| crystal | symmetry | method | remark | energy of formation [eV/atom] |
|---|---|---|---|---|
| Ba$_4$SrTe$_5$ | I4/mmm | rSCAN | doubtful: it includes the strain energy of another functional's geometry | -2.1 |